Calculated properties

MgSnBi2 in I-42d, no. 122 by r2SCAN+rVV10 → Bader partial charge averaged over Mg sites 1.48 e, Bader partial charge averaged over Sn sites 0.30 e, Bader partial charge averaged over Bi sites -0.89 e
Na3Cr4F12 in R-3, no. 148 by r2SCAN+U → Bader partial charge averaged over Na sites 0.91 e, Bader partial charge averaged over Cr sites 1.73 e, Bader partial charge averaged over F sites -0.81 e
Ti4OS8Cl6 in C2/c, no. 15 by r2SCAN+rVV10 → Bader partial charge averaged over Ti sites 1.92 e, Bader partial charge averaged over O sites -1.27 e, Bader partial charge averaged over S sites -0.37 e, Bader partial charge averaged over Cl sites -0.58 e
ZnBeS2 in Pmc2_1, no. 26 by r²SCAN → Bader partial charge averaged over Zn sites 0.96 e, Bader partial charge averaged over Be sites 1.68 e, Bader partial charge averaged over S sites -1.32 e
TaNbAuZn in Cmm2, no. 35 by r²SCAN → Bader partial charge averaged over Ta sites 0.22 e, Bader partial charge averaged over Nb sites 0.51 e, Bader partial charge averaged over Au sites -0.69 e, Bader partial charge averaged over Zn sites -0.04 e
Li2GeVO5 in P4/nmm by r2SCAN+U → Bader partial charge averaged over Li sites 0.91 e, Bader partial charge averaged over Ge sites 2.47 e, Bader partial charge averaged over V sites 2.15 e, Bader partial charge averaged over O sites -1.29 e
Ca5Zn2Sn5 in Immm, no. 71 by r²SCAN → Bader partial charge averaged over Ca sites 1.35 e, Bader partial charge averaged over Zn sites -0.25 e, Bader partial charge averaged over Sn sites -1.25 e
La2ScCu2 in P4/mbm, no. 127 by r²SCAN → Bader partial charge averaged over La sites 1.04 e, Bader partial charge averaged over Sc sites 0.67 e, Bader partial charge averaged over Cu sites -1.37 e
FePt9Al2 in P4/mmm, no. 123 by r²SCAN → Bader partial charge averaged over Fe sites 1.05 e, Bader partial charge averaged over Pt sites -0.60 e, Bader partial charge averaged over Al sites 2.17 e
Na3Tl4AgCl8 in R-3m, no. 166 by r2SCAN+rVV10 → Bader partial charge averaged over Na sites 0.88 e, Bader partial charge averaged over Tl sites 0.71 e, Bader partial charge averaged over Ag sites 0.62 e, Bader partial charge averaged over Cl sites -0.76 e
La2NbRh3As4 in P-4m2, no. 115 by r²SCAN → Bader partial charge averaged over La sites 1.57 e, Bader partial charge averaged over Nb sites 1.01 e, Bader partial charge averaged over Rh sites -0.62 e, Bader partial charge averaged over As sites -0.58 e
K5CuO2S in P4/mmm by r2SCAN+rVV10 → Bader partial charge averaged over K sites 0.79 e, Bader partial charge averaged over Cu sites 0.29 e, Bader partial charge averaged over O sites -1.34 e, Bader partial charge averaged over S sites -1.56 e
Rh4Zn3Sn in R-3m, no. 166 by r²SCAN → Bader partial charge averaged over Rh sites -0.57 e, Bader partial charge averaged over Zn sites 0.48 e, Bader partial charge averaged over Sn sites 0.83 e
ordered BeGe0.5Si0.5N2 in I-4, no. 82 by r²SCAN → Bader partial charge averaged over Be sites 1.73 e, Bader partial charge averaged over Ge sites 2.07 e, Bader partial charge averaged over Si sites 3.16 e, Bader partial charge averaged over N sites -2.17 e
CuPdZr2F11 in C2/m, no. 12 by r²SCAN → Bader partial charge averaged over Cu sites 1.05 e, Bader partial charge averaged over Pd sites 1.27 e, Bader partial charge averaged over Zr sites 2.89 e, Bader partial charge averaged over F sites -0.74 e
Tl3ThF7 in Cm, no. 8 by r²SCAN → Bader partial charge averaged over Tl sites 0.88 e, Bader partial charge averaged over Th sites 2.99 e, Bader partial charge averaged over F sites -0.80 e
CaAgZn11 in C2/m, no. 12 by r²SCAN → Bader partial charge averaged over Ca sites 1.36 e, Bader partial charge averaged over Ag sites -0.54 e, Bader partial charge averaged over Zn sites -0.07 e
BaScSi in P4/nmm, no. 129 by r²SCAN → Bader partial charge averaged over Ba sites 1.00 e, Bader partial charge averaged over Sc sites 1.40 e, Bader partial charge averaged over Si sites -2.40 e
Ti4Ni2Ga5 in P2/m, no. 10 by r²SCAN → Bader partial charge averaged over Ti sites 1.24 e, Bader partial charge averaged over Ni sites -1.05 e, Bader partial charge averaged over Ga sites -0.58 e
YScPt2Ga4 in Amm2 by r²SCAN → Bader partial charge averaged over Y sites 1.72 e, Bader partial charge averaged over Sc sites 1.61 e, Bader partial charge averaged over Pt sites -1.70 e, Bader partial charge averaged over Ga sites 0.02 e
Mg4Ir2InSn in P-6m2, no. 187 by r²SCAN → Bader partial charge averaged over Mg sites 1.54 e, Bader partial charge averaged over Ir sites -3.03 e, Bader partial charge averaged over In sites -0.01 e, Bader partial charge averaged over Sn sites -0.08 e
Na3Ba(O2)4 in I4/mmm by r²SCAN → Bader partial charge averaged over Na sites 0.89 e, Bader partial charge averaged over Ba sites 1.63 e, Bader partial charge averaged over O sites -0.54 e
Zr2Al3 in P4/m by r²SCAN → Bader partial charge averaged over Zr sites 0.83 e, Bader partial charge averaged over Al sites -0.55 e
Ba4YFe3O12 in P-1, no. 2 by r2SCAN+U → Bader partial charge averaged over Ba sites 1.61 e, Bader partial charge averaged over Y sites 2.20 e, Bader partial charge averaged over Fe sites 1.92 e, Bader partial charge averaged over O sites -1.20 e